Calculated properties

r2SCAN gives the (11-1) face of Ga2Cu2TeS3 (C2, No. 5) (CuGaTeS termination above Ga, from the bulk band edges) an electron affinity of 4.26 eV. r2SCAN gives the (001) face of MgWO4 (magnesium tungsten oxide) (P2/c, No. 13) (O termination above O and MgW, from the bulk band edges) an electron affinity of 4.52 eV. HSE06 predicts that the (001) face of SrSi2O5 (Cmce, No. 64) (Sr termination above 2 O, from the bulk band edges) has an electron affinity of -0.38 eV. HSE06 gives the (01-12) face of IrCoSr3O6 (R-3c, No. 167) (half a layer of SrCo termination above O, from the bulk band edges) an electron affinity of 1.38 eV. HSE06 gives the (110) face of TiCa2O4 (Pnma, No. 62) (2 O termination above TiO, from the bulk band edges) an electron affinity of 2.03 eV. r2SCAN predicts that the (011) face of ZrLa2S5 (Pnma, No. 62) (La termination above S, from the bulk band edges) has an electron affinity of 2.98 eV. HSE06 predicts that the (001) face of MnPS3 (manganese phosphorus trisulfide) (C2/m, No. 12) (3 S termination above P, from the bulk band edges) has an electron affinity of 3.73 eV. Experimentally, BaSe (cubic, Fm-3m) has an electron affinity of 0.95 eV (298 K). HSE06 gives the (210) face of rock-salt barium selenide (BaSe termination above BaSe, from the bulk band edges) an electron affinity of 2.11 eV. r2SCAN+rVV10 predicts that the (111) face of K2PtBr4 (potassium tetrabromoplatinate) (P4/mmm, No. 123) (Br termination above K2PtBr2, from the bulk band edges) has an electron affinity of 4.19 eV. HSE06 gives the (102) surface of CuBS2 (I-42d) (ending in S over Cu2B2S2, from the bulk band edges) an electron affinity of 3.26 eV. r2SCAN predicts that the (010) face of NbRhCa2O6 (P21/c, No. 14) (half a layer of O termination above half a layer of O, Ca, O, RhNb, O, Ca, 2 O, 2 O and Ca, from the bulk band edges) has an electron affinity of 4.82 eV. r2SCAN+rVV10 predicts that the (101) face of GeF2 (germanium difluoride) (P212121, No. 19) (Ge termination above F, from the bulk band edges) has an electron affinity of 2.39 eV. r2SCAN gives the (01-1) face of K2CdCr2O8·2H2O (P-1, No. 2) (KH termination above O, from the bulk band edges) an electron affinity of 3.03 eV. r2SCAN predicts that the (110) face of ZnCu2SiSe2S2 (C2, No. 5) (half a layer of Zn termination above Se, from the bulk band edges) has an electron affinity of 3.75 eV. r2SCAN+rVV10 gives the (110) surface of MgGa2SnAs4 (I-42m) (ending in half a plane of Ga2As2 over MgSnAs2, from the bulk band edges) an electron affinity of 4.11 eV. r2SCAN+rVV10 predicts that the (10-1) face of SnCa2SrTe4 (P2/m, No. 10) (SrCaTe2 termination above CaSnTe2, from the bulk band edges) has an electron affinity of 2.22 eV.